Calculated properties

When the reaction Rh(cod)(Cp)* → Rh(Cp)* + cod* on Rh(111) precovered with 7.6 CO per nm² (1.57 nm² cell, cod: 1,5-cyclooctadiene) is calculated with harmonic transition-state theory on optB88-vdW//rev-vdW-DF2 (remark: the same calculation in rev-vdW-DF2 missed its lab check on clean surfaces' barriers; the barrier may be too high, as the path starts above the reactants' lowest state; any barrier to entering the layer is left out; DFT didn't follow the whole path; may be too fast, as any rise to the separated fragments isn't counted), the log₁₀ of the reaction probability per gas-surface collision at 300 °C, without blocking by the layer is -1.9. When CoH(PF₃)₄(ad) → Co(PF₃)₄(ad) + H(ad) on Co/Si-terminated CoSi(100) precovered with PF₃ at 2.6 × 10¹⁴ cm⁻² (slab cell with a surface area of 1.56 nm²) is calculated with harmonic transition-state theory on RPBE//rev-vdW-DF2 (remark: may be too fast, as any rise to the separated fragments isn't counted), the log₁₀ of the reaction probability per gas-surface collision at 300 °C, without blocking by the layer is -18.7. We ran harmonic transition-state theory on optB88-vdW//rev-vdW-DF2 on the reaction SiH₃N(CH₃)₂* → N(CH₃)₂* + SiH₃* on Si-terminated C54-TiSi₂(111) precovered with 13.2 F per nm² (slab cell with a surface area of 1.36 nm²) (remark: the same calculation in rev-vdW-DF2 missed its lab check on clean surfaces' barriers; the layer has a lower arrangement that the search missed; the barrier may be too high, as the path starts above the reactants' lowest state; the surface itself rearranges; counts from the reactant's rearranged layer; the top may be too high, as its layer is in a higher form than the reactant's; the search may have missed a lower arrangement of the layer; may include a further rebuilding of the surface; the layer is metastable; any barrier to entering the layer is left out; may be too fast, as any rise to the separated fragments isn't counted) and found that its log₁₀ of the reaction probability per gas-surface collision at 300 °C, without blocking by the layer is -6.5. We ran harmonic transition-state theory on RPBE//rev-vdW-DF2 on NbBr₅(ads) → NbBr₄(ads) + Br(ads) on Si-terminated NbSi₂(101̄2), CH₃-precovered at 6.5 nm⁻² (slab cell with a surface area of 1.53 nm²) (remark: the barrier may be far too high, as the path may not begin at the reactant's lowest pose; the surface itself rearranges; the layer rearranges into a higher form than its reference, and a lower one may exist; may include a further rebuilding of the surface; any barrier to entering the layer is left out; only an estimate, as no saddle converged; may be too fast, as any rise to the separated fragments isn't counted) and found that its log₁₀ of the reaction probability per gas-surface collision at 300 °C, without blocking by the layer is -34.0. When the conversion of surface-bound CH₃CH₂I to surface-bound C₂H₅ and one I adatom on Ru(0001) with acac preadsorbed at an areal density of 2.5 nm⁻² (1.59 nm² cell, acac: acetylacetonate) is calculated with harmonic transition-state theory on RPBE//rev-vdW-DF2 (remark: any barrier to entering the layer is left out), the log₁₀ of the reaction probability per gas-surface collision at 300 °C, without blocking by the layer is -15.2. When O₂* → 2 O* over MeCp-covered Ir(211) at a MeCp density of 1.6 nm⁻² (slab cell with a surface area of 1.82 nm²) is calculated with harmonic transition-state theory on RPBE//rev-vdW-DF2 (remark: any barrier to entering the layer is left out; no saddle was found on the path), the log₁₀ of the reaction probability per gas-surface collision at 300 °C, without blocking by the layer is 0.0. When the reaction Ru(acac)2(CO)2* → Ru(CH3C(O)CC(CH3)O)(acac)(CO)2* + H* on Al-terminated RuAl(100) precovered with 1.9 CH3CH(CH2)CH3 per nm² (1.61 nm² cell, acac: acetylacetonate) is calculated with harmonic transition-state theory on optB88-vdW//rev-vdW-DF2 (remark: the same calculation in rev-vdW-DF2 missed its lab check on clean surfaces' barriers; any barrier to entering the layer is left out; may be too fast, as any rise to the separated fragments isn't counted), the log₁₀ of the reaction probability per gas-surface collision at 300 °C, without blocking by the layer is 0.0. When the reaction Cu(P(CH3)3)(acac)* → Cu(CH3C(O)CHC(CH2)O)(P(CH3)3)* + H* on Al-terminated θ-CuAl2(001) precovered with 15.9 Al per nm² (1.83 nm² cell, acac: acetylacetonate) is calculated with harmonic transition-state theory on r²SCAN+rVV10//rev-vdW-DF2 (remark: the same calculation in rev-vdW-DF2 missed its lab check on clean surfaces' barriers; the surface itself rearranges; may be too fast, as any rise to the separated fragments isn't counted), the log10 of the reactive uptake coefficient per gas-surface collision at T = 300 °C is 0.0. When Si₂H₆(ads) → SiH₃SiH₂(ads) + H(ads) on Si-terminated TaSi₂(101̄2), CH₃O-precovered at 7.9 nm⁻² (slab cell with a surface area of 1.53 nm²) is calculated with harmonic transition-state theory on RPBE//rev-vdW-DF2 (remark: the layer has a lower arrangement that the search missed; the surface itself rearranges; counts from the reactant's rearranged layer; the top may be too high, as its layer is in a higher form than the reactant's; the search may have missed a lower arrangement of the layer; may include a further rebuilding of the surface; the barrier may be far too high, as the top wasn't joined to the reactant; any barrier to entering the layer is left out; no saddle, as the path falls straight to the products), the log₁₀ of the reaction probability per gas-surface collision at 300 °C, without blocking by the layer is -16.5. When the reaction Mo((CH₃)₃CN)2(N(CH₃)₂)2* → Mo((CH₃)₃CN)2(N(CH₃)₂)* + N(CH₃)₂* on Mo(110) precovered with 9.1 CO per nm² (slab cell with a surface area of 1.75 nm²) is calculated with harmonic transition-state theory on optB88-vdW//rev-vdW-DF2 (remark: the same calculation in rev-vdW-DF2 missed its lab check on clean surfaces' barriers; any barrier to entering the layer is left out; may be too fast, as any rise to the separated fragments isn't counted), the log₁₀ of the reaction probability per gas-surface collision at 300 °C, without blocking by the layer is 0.0. We ran harmonic transition-state theory on optB88-vdW//rev-vdW-DF2 on the reaction AlH3(N(CH3)3)* → AlH3* + N(CH3)3* on Al/Rh-terminated RhAl(110) precovered with 5.9 Cl per nm² (slab cell with a surface area of 1.01 nm²) (remark: the same calculation in rev-vdW-DF2 missed its lab check on clean surfaces' barriers; the barrier may be too high, as the path starts above the reactants' lowest state; only an estimate, as no saddle converged; may be too fast, as any rise to the separated fragments isn't counted) and found that its log₁₀ of the reaction probability per gas-surface collision at 300 °C, without blocking by the layer is 0.0. When the reaction MoH2Cp2* → MoHCp2* + H* on Si-terminated tetragonal MoSi2(112) precovered with 6.1 Cl per nm² (1.65 nm² cell) is calculated with harmonic transition-state theory on optB88-vdW//rev-vdW-DF2 (remark: the same calculation in rev-vdW-DF2 missed its lab check on clean surfaces' barriers; the surface itself rearranges; the layer rearranges into a higher form than its reference, and a lower one may exist; the search may have missed a lower arrangement of the layer; may include a further rebuilding of the surface; getting through the layer probably has a higher barrier; may be too fast, as any rise to the separated fragments isn't counted), the log₁₀ of the reaction probability per gas-surface collision at 300 °C, without blocking by the layer is -0.6.